lindgrenite (Cu3Mo2O8(OH)2) / DFT-r2SCAN / computed bandgap energy: 1.2 eV
FrCeZnTe3 (Cmcm) / DFT-HSE06 / computed bandgap energy: 2.3 eV
rhenium trioxyfluoride (P2/c) / DFT-HSE06 / computed bandgap energy: 4.5 eV
Ti2Te (C2/m) / DFT-HSE06 / computed bandgap energy: 0.0 eV
Tl2Sn3I8 (C2/m) / r²SCAN+rVV10 / computed bandgap energy: 2.2 eV
Ti4NbCo (C2/m) / DFT-r2SCAN / computed bandgap energy: 0.0 eV
C5H4ClGeNOS (P21/c) / DFT-HSE06 / computed bandgap energy: 3.7 eV
SrZnP2 (Pnma) / DFT-HSE06 / computed bandgap energy: 0.0 eV